First-principles data

N replacing O in the TiN(001)/m-ZrO2(010)/TiN(001) MIM stack (3.4 Å from the electrode's outer plane at interface 1, in the monoclinic ZrO2, at a site bonded to 1 Ti + 2 Zr, 9.2×10¹³ per cm²) was studied in DFT (PBEsol) (remark: one site in one model; the defect moves or rebonds away from this site; another form of the defect shifts it differently; includes a wider rearrangement of the stack; the oxide holds a little charge at the Fermi level; only its sign was checked against measurements), where its shift of the electron barrier (positive if the effective work function rises) equals 0.29 eV.
Within HSE06 hybrid DFT, interstitial O in a stack of orthorhombic Hf0.5Zr0.5O2 between TiN(111) electrodes with 5.6 more O per nm² (1.2 angstrom from the electrode's outer atomic plane at interface no. 1, 6.3×10¹³ per square centimetre) (remark: one site in one model; the defect moves or rebonds away from this site; run without spin; only its sign was checked against measurements) is found to have a shift of the electron barrier (positive if the effective work function rises) of -0.01 eV.
a vacancy on an O site in an Mo(110)/a-SiO2/Mo(110) stack enriched by 1.8 O atoms per square nanometre (in amorphous SiO2, 3.6 Å from the outermost electrode layer at interface 2, site with 2 Si nearest neighbours, areal density 8.9×10¹³ cm⁻²) was studied in r2SCAN meta-GGA (remark: one site in one model; includes a wider rearrangement of the stack; another form of the defect shifts it differently; only its sign was checked against measurements), where its shift of the electron barrier (positive if the effective work function rises) equals 0.00 eV.
Within r2SCAN meta-GGA, O interstitial in a TiN(001)/amorphous SiO2/TiN(001) stack with 1.7 additional O per nm² (2.0 angstrom from the electrode's outer atomic plane at interface no. 1, 8.6×10¹³ per square centimetre) (remark: one site in one model; only its sign was checked against measurements) is found to have a shift of the electron barrier (positive if the effective work function rises) of 0.38 eV.
Within DFT (PBEsol), interstitial N in a stack of amorphous SiO2 between TaN(001) electrodes with 4.0 extra O per nm² (2.0 angstrom from the electrode's outer atomic plane at interface no. 1, 8.0×10¹³ per square centimetre) (remark: one site in one model; includes a wider rearrangement of the stack; another form of the defect shifts it differently; only its sign was checked against measurements) is found to have a shift of the electron barrier (positive if the effective work function rises) of 0.30 eV.
Within r2SCAN meta-GGA, an O vacancy in a stack of monoclinic HfO2(010) between Mo(110) electrodes with 5.6 more O per nm² (1.9 Å from the electrode's outer plane at interface 1, at a site bonded to 2 Hf + 1 Mo, 9.4×10¹³ per cm²) (remark: one site in one model; only its sign was checked against measurements) is found to have a shift of the electron barrier (positive if the effective work function rises) of -0.06 eV.
N-for-O substitution in the W(110)/a-HfO2/W(110) stack (excess O: 6.2 nm⁻²) (1.3 Å from the outermost atomic plane of the electrode at interface 1, coordinated by 1 Hf and 2 W, 8.8×10¹³ cm⁻²) was studied in DFT (PBEsol) (remark: one site in one model; only its sign was checked against measurements), where its shift of the electron barrier (positive if the effective work function rises) equals 0.02 eV.
an N vacancy in a TiN(001)/amorphous Ta2O5/TiN(001) stack (4.2 Å deep in the electrode from interface 1, site with 6 Ti nearest neighbours, areal density 8.6×10¹³ cm⁻²) was studied in HSE06 hybrid DFT (remark: one site in one model; only its sign was checked against measurements), where its shift of the electron barrier (positive if the effective work function rises) equals 0.01 eV.
F on O's site in a stack of amorphous Al2O3 between TaN(001) electrodes (2.0 Å from the outermost atomic plane of the electrode at interface 1, coordinated by 2 Al and 1 Ta, 8.0×10¹³ cm⁻²) was studied in HSE06 hybrid DFT (remark: one site in one model; only its sign was checked against measurements), where its shift of the electron barrier (positive if the effective work function rises) equals -0.22 eV.
C in place of O in the a-HfO2 stack between TiN(001) electrodes, with an added 5.2 O/nm² (topmost electrode plane facing the oxide at interface 1, 1 Hf + 1 Ti ligands, Ns = 8.6×10¹³ cm⁻²) was studied in HSE06 hybrid DFT (remark: one site in one model; the defect moves or rebonds away from this site; includes a wider rearrangement of the stack; only its sign was checked against measurements), where its shift of the electron barrier (positive if the effective work function rises) equals -0.15 eV.
Within DFT (PBEsol), Cl on O's site in a stack of amorphous HfO2 between Ti3AlC(001) electrodes (1.9 Å from the electrode's outer plane at interface 1, at a site bonded to 1 Al + 2 Hf, 7.2×10¹³ per cm²) (remark: one site in one model; includes a wider rearrangement of the stack; the oxide holds a little charge at the Fermi level; only its sign was checked against measurements) is found to have a shift of the electron barrier (positive if the effective work function rises) of -0.02 eV.
Within LAK, O_i in an Pt(111)/a-Al2O3/Pt(111) stack (1.5 angstrom from the electrode's outer atomic plane at interface no. 2, 9.9×10¹³ per square centimetre) (remark: one site in one model; includes a wider rearrangement of the stack; run without spin; only its sign was checked against measurements) is found to have a shift of the electron barrier (positive if the effective work function rises) of 0.04 eV.
interstitial O in a stack of amorphous HfO2 between TaN(001) electrodes (3.3 Å inside the electrode from interface 1, 8.0×10¹³ per cm²) was studied in DFT (PBEsol) (remark: one site in one model; includes a wider rearrangement of the stack; only its sign was checked against measurements), where its shift of the electron barrier (positive if the effective work function rises) equals 0.04 eV.
N on O's site in a stack of amorphous Al2O3 between TiN(001) electrodes (2.1 Å from the outermost atomic plane of the electrode at interface 1, coordinated by 3 Al and 1 Ti, 8.6×10¹³ cm⁻²) was studied in HSE06 hybrid DFT (remark: one site in one model; includes a wider rearrangement of the stack; only its sign was checked against measurements), where its shift of the electron barrier (positive if the effective work function rises) equals 0.18 eV.
F on O's site in a stack of amorphous ZrO2 between Pt(111) electrodes (2.4 Å from the outermost atomic plane of the electrode at interface 1, coordinated by 1 Pt and 3 Zr, 9.9×10¹³ cm⁻²) was studied in DFT (PBEsol) (remark: one site in one model; includes a wider rearrangement of the stack; another form of the defect shifts it differently; only its sign was checked against measurements), where its shift of the electron barrier (positive if the effective work function rises) equals -0.01 eV.
Within DFT (PBEsol), fluorine substituted for oxygen in a stack of orthorhombic Hf0.5Zr0.5O2 sandwiched between tungsten (001) electrodes (2.2 Å from the outermost atomic plane of the electrode at interface 2, coordinated by 1 W and 2 Zr, 7.5×10¹³ cm⁻²) (remark: one site in one model; includes a wider rearrangement of the stack; the oxide holds a little charge at the Fermi level; only its sign was checked against measurements) is found to have a shift of the electron barrier (positive if the effective work function rises) of 0.00 eV.
H_i in an Ru(0001)/a-HfO2/Ru(0001) stack (1.1 angstrom from the electrode's outer atomic plane at interface no. 1, 10.5×10¹³ per square centimetre) was studied in LAK (remark: one site in one model; only its sign was checked against measurements), where its shift of the electron barrier (positive if the effective work function rises) equals 0.01 eV.
Within LAK, interstitial O in a stack of amorphous SiO2 between W(110) electrodes with 1.8 more O per nm² (located in the electrode at a distance of 3.6 Å from interface #1, areal concentration 8.8×10¹³ cm⁻²) (remark: one site in one model; only its sign was checked against measurements) is found to have a shift of the electron barrier (positive if the effective work function rises) of 0.04 eV.
Ti on Al's site in a stack of amorphous Al2O3 between Mo(110) electrodes (distance 2.6 Å to the electrode's outermost atomic plane, interface 1, bonds to 4 O, 8.9×10¹³ cm⁻²) was studied in DFT (PBEsol) (remark: one site in one model; another form of the defect shifts it differently; only its sign was checked against measurements), where its shift of the electron barrier (positive if the effective work function rises) equals -0.11 eV.
Within LAK, N on O's site in a stack of amorphous Al2O3 between W(110) electrodes (1.4 Å from the outermost atomic plane of the electrode at interface 1, coordinated by 1 Al and 3 W, 8.8×10¹³ cm⁻²) (remark: one site in one model; only its sign was checked against measurements) is found to have a shift of the electron barrier (positive if the effective work function rises) of 0.08 eV.
an O vacancy in a stack of amorphous HfO2 between Pt(111) electrodes (3.5 Å from the electrode's outer plane at interface 1, in the amorphous HfO2, at a site bonded to 3 Hf, 9.9×10¹³ per cm²) was studied in DFT (PBEsol) (remark: one site in one model; includes another atom's leaving its site; only its sign was checked against measurements), where its shift of the electron barrier (positive if the effective work function rises) equals -0.38 eV.
an N vacancy in a stack of amorphous HfO2 and amorphous SiO2 between TiN(001) electrodes with 1.7 more O per nm² (in the electrode's outer plane at interface 1 (with the amorphous HfO2), at a site bonded to 5 Ti, 8.6×10¹³ per cm²) was studied in LAK (remark: one site in one model; only its sign was checked against measurements), where its shift of the electron barrier (positive if the effective work function rises) equals -0.08 eV.